Crystal & Space group & System & Functional & Result & experimental value \\
\hline
rhombohedral IGZO (InGaZnO4) & R3m & - & RPBE & calculated widest gap in the density of states around E_F 1.508 eV; calculated HOMO-LUMO gap 1.508 eV & InGaZnO4 (R-3m): band gap = 3.5 eV (single crystal) \\
tetragonal CdTh2 & I4/mcm & - & r²SCAN & mass per unit volume 10.71 g cm⁻³; ⟨d_NN⟩ 3.159 Å; average nearest-neighbor distance around Cd (CN = 10) 3.228 Å & - \\
cubic SnPtCdLi & F-43m & neutral vacancy on the platinum sublattice, cell size N_atoms = 32 & r²SCAN & mean radial shift ⟨Δr⟩ of the defect's first neighbours (negative if inward) -0.084 Å; maximum atomic displacement in the host lattice 0.155 Å & - \\
TiSnO4 & Cmmm & - & GGA-PBEsol & calculated widest gap in the density of states around E_F 1.716 eV; calculated HOMO-LUMO gap 1.716 eV & - \\
cubic perovskite Rh3ScB & - & substitutional carbon on the boron site, 25% C substitution & LAK & density of states within about 0.4 eV of the Fermi energy 0.451 states/eV per atom & - \\
tetragonal Li2BaGeS4 & I-42m & neutral vacancy on the sulfur sublattice, cell size N_atoms = 32 & GGA-PBE & calculated widest gap in the density of states around E_F 1.634 eV; calculated HOMO-LUMO gap 1.634 eV & undoped Li2BaGeS4 (tetragonal, I-42m): band gap = 3.66 eV \\
Ge2SiC3 & Cm & neutral Si-on-C antisite (site 3 of 3), 36-atom cell & r²SCAN & maximum atomic displacement in the host lattice 0.283 Å & - \\
monoclinic Ni2GeSi & P2_1/m & (010) surface, thickness t = 6.8 Å & GGA-PBE & E_vac − E_F 4.61 eV & - \\